formula, space group, system, method, remark, result, expt.
Ga4Al2P3As3, P3m1, -, GGA-PBE, -, hole effective mass (harmonic mean over directions) 0.199 mₑ; modulus of rigidity (Hill average) 43.91 GPa; VRH-averaged elastic modulus E 109.1 GPa; second-order elastic constant C11 135.1 GPa; second-order elastic constant C12 44.93 GPa, -
ordered Sn0.25Ge0.75Se, -, 2D form, rSCAN, doubtful: it relaxed to a cell whose proportions differ from the given one's by over 8%, hole effective mass (harmonic mean over directions) 0.318 mₑ, -
NbTa3N4O4, #8, (100) plane strained biaxially by -3%, r²SCAN, doubtful, hole effective mass (harmonic mean over directions) 1.172 mₑ; strain energy 27.21 meV atom⁻¹, -
ordered GaSe0.75S0.25, #156, (0001) plane strained biaxially by -4.5%, r2SCAN+rVV10, -, hole effective mass (harmonic mean over directions) 0.434 mₑ, -
calcium cadmium fluoride (CaCdF4), #166, -, GLLB-SC, doubtful, hole effective mass (harmonic mean over directions) 3.200 mₑ, -
ordered W0.5Mo0.5S2, #187, (0001) plane strained biaxially by -1.2%, vdW-DF, -, hole effective mass (harmonic mean over directions) 0.910 mₑ; strain energy 4.557 meV atom⁻¹; mean biaxial stress (tension positive) -3.150 GPa, -
yttrium scandium oxide (YScO3), #156, -, LAK, -, hole effective mass (harmonic mean over directions) 0.973 mₑ, -
potassium niobium selenide (KNbSe3), #160, -, r²SCAN, -, hole effective mass (harmonic mean over directions) 0.517 mₑ, -
copper aluminum gallium oxide (Cu2AlGaO4), #44, (001) plane strained biaxially by -1%, r2SCAN+D4, doubtful, hole effective mass (harmonic mean over directions) 2.176 mₑ, -
cadmium zinc sulfide (Cd2ZnS3), #5, "(001) biaxial strain, ε_∥ = +2%, ε_⊥ = 0", GGA-PBE, -, hole effective mass (harmonic mean over directions) 0.318 mₑ, -
NaSbTe2, #166, under uniaxial strain of +2.4% in the [0001] direction, PBE+D3(BJ), doubtful, hole effective mass (harmonic mean over directions) 0.643 mₑ, -
barium zirconium tin oxide (Ba3Zr2SnO9), #65, at p = 10 GPa, GGA-PBE, doubtful, hole effective mass (harmonic mean over directions) 1.177 mₑ, -
lithium niobite (NbLiO2), -, at p = 4.5 GPa, r²SCAN, -, hole effective mass (harmonic mean over directions) 0.646 mₑ, -
SiC, #156, at p = 3 GPa, GGA-PBE, -, hole effective mass (harmonic mean over directions) 0.572 mₑ, "SiC (α, hexagonal, P63mc) at ambient pressure: hole mass = 1 m_e"
silver gold oxide (AgAu3O2), #166, -, r2SCAN+rVV10, -, hole effective mass (harmonic mean over directions) 0.355 mₑ; modulus of rigidity (Hill average) 6.57 GPa; VRH-averaged elastic modulus E 19.23 GPa; second-order elastic constant C11 99.12 GPa; second-order elastic constant C12 73.06 GPa, -
SnGe2HfO8, Cmm2, -, GGA-PBEsol, -, hole effective mass (harmonic mean over directions) 1.634 mₑ, -
ordered Ge0.5Si2.5N4, #6, under uniaxial strain of +1% in the [010] direction, GGA-PBEsol, -, hole effective mass (harmonic mean over directions) 1.042 mₑ; strain energy 1.564 meV atom⁻¹; uniaxial stress σ (positive in tension) 4.603 GPa, -
ZnCu2SiTe4, #121, -, PBEsol+U, -, hole effective mass (harmonic mean over directions) 0.166 mₑ, -
barium zirconium tin oxide (Ba2ZrSnO6), #123, under uniaxial strain of +0.5% in the [100] direction, rSCAN, -, hole effective mass (harmonic mean over directions) 1.397 mₑ; strain energy 0.239 meV atom⁻¹; uniaxial stress σ (positive in tension) 1.326 GPa, -
yttrium scandium indium nitride (Y9Sc2InN12), #12, -, RPBE, -, hole effective mass (harmonic mean over directions) 0.436 mₑ, -
Al3AsSb2, Cm, -, GGA-PBE, -, hole effective mass (harmonic mean over directions) 0.192 mₑ, -
Cs2Tl2Br3F3, R3m, -, WC, -, hole effective mass (harmonic mean over directions) 1.322 mₑ, -
indium gallium zinc oxide (InGaZnO4), #160, -, GGA-PBEsol, doubtful, hole effective mass (harmonic mean over directions) 1.007 mₑ, -
BiTeBr, Pnma, -, r2SCAN+D3(BJ), -, hole effective mass (harmonic mean over directions) 1.573 mₑ, -
indium gallium oxide (InGaO3), #148, (0001) plane strained biaxially by -1.6%, GGA-PBEsol, -, hole effective mass (harmonic mean over directions) 1.447 mₑ; strain energy 7.189 meV atom⁻¹; mean biaxial stress (tension positive) -6.254 GPa, -
cubic Rb2SiF6, -, "uniaxial ε_[001] = +1%, ε_⊥ = 0", GGA-PBE, doubtful, hole effective mass (harmonic mean over directions) 8.236 mₑ, -
CuAu-ordered In0.5Ga0.5P, -, -, GGA-PBE, -, hole effective mass (harmonic mean over directions) 0.146 mₑ, -
PbSiC2, #156, -, GGA-PBEsol, doubtful: the gap is so narrow that the bands may be inverted, hole effective mass (harmonic mean over directions) 0.203 mₑ, -
yttrium aluminum oxide (YAlO3), #155, under uniaxial strain of +1.2% in the [1-100] direction, GGA-PBEsol, doubtful, hole effective mass (harmonic mean over directions) 1.681 mₑ, -
ordered AlP0.5As0.5, #160, -, WC, -, hole effective mass (harmonic mean over directions) 0.270 mₑ, -
lutetium yttrium scandium oxide (Lu2YSc3O9), #156, (0001) plane strained biaxially by -1.5%, AM05, -, hole effective mass (harmonic mean over directions) 0.906 mₑ, -
lithium tantalum niobium oxide (Li2TaNbO6), #225, -, WC, doubtful, hole effective mass (harmonic mean over directions) 1.600 mₑ, -